First-principles data

With evGW0@r2SCAN, we obtain for Mg2Sc3AlO8 (space group R-3m) a calculated band gap Eg of 7.1 eV.
With DFT-PBEsol, we obtain for Ba2NiCu (space group R3m) a calculated band gap Eg of 0.0 eV.
With DFT-r2SCAN, we obtain for TiHfNi (space group Fmmm) (cell parameters taken from TiTaNi) a bulk resistivity at room temperature of 83 uOhm cm.
With DFT-PBEsol, we obtain for K5NaO2S (space group Cm) a formation energy per atom of -1.0 eV/atom.
Calculations on CsKPb2O3 (space group C2) with DFT-HSE06 yield a polycrystalline longitudinal sound velocity of 2.298 km s⁻¹, a polycrystalline transverse sound velocity of 1.322 km s⁻¹ and a Debye temperature from elastic constants of 148.9 K.
With DFT-PBEsol, we obtain for Zn3SSe2 (space group I-4m2) (+1.6% (001) biaxial strain) a total energy per atom referenced to zero strain of 2.242 meV/atom and an average in-plane stress (σxx + σyy)/2 (tensile > 0) of 1.268 GPa.
With DFT-PBEsol, we obtain for CaS2 (space group Cmcm) (remark: without LO-TO splitting) a highest-frequency Γ mode without LO–TO splitting of 455 1/cm.
Calculations on CsAuMnTe2 (space group Cmme) with r2SCAN+rVV10 (remark: not the ground state) yield a cell volume per atom of 34 Å^3/atom.
Calculations on Sr2FeAgO6 (space group R-3) with DFT-PBEsol yield a N(E) within ~0.2 eV of EF of 0.385 states/eV per atom, a spin polarization near EF of -11.81 % and a largest on-site spin moment of 2.377 μB.
Calculations on Au2C (space group P63/mmc) (cell parameters taken from Au2B) with DFT (LDA) yield a N(E) within ~0.2 eV of EF of 0.415 states/eV per atom.
Calculations on NaCuC2 (space group P4/mmm) with DFT-PBEsol yield a bulk modulus B of 46 GPa.
Calculations on ordered Ga0.8Al0.2P0.8Sb0.2 (space group Imm2) with DFT (LDA) yield a calculated band gap Eg of 0.6 eV.
With rev-vdW-DF2, we obtain for Y2CS (space group R-3m) a calculated band gap Eg of 0.0 eV.
Calculations on Sc2SrSnO6 (space group R3) with DFT-PBEsol yield a wavenumber of the lowest-lying optical phonon at the Brillouin zone centre (negative if imaginary) of 114.5 1/cm, a mean electronic dielectric constant ε∞ of 4.500, a directionally averaged long-wavelength refractive index of 2.121 and an optical birefringence (extraordinary minus ordinary) of -0.075.
With DFT-r2SCAN, we obtain for rhombohedral Al4C3 (space group R-3m) (-1.5% biaxial strain in the (11-20) plane) a calculated band gap Eg of 1.4 eV. Experimentally, unstrained Al4C3 (R-3m) has a band gap of 3.0 eV (approximate value).
Calculations on MgZn3Zr4Rh4 (space group I4mm) (-1.6% uniaxial strain along [001]) with DFT-r2SCAN yield a N(E) within ~0.4 eV of EF of 0.586 states/eV per atom, a total energy per atom referenced to zero strain of 1.793 meV/atom and a σ_uniaxial (tensile > 0) of -2.249 GPa.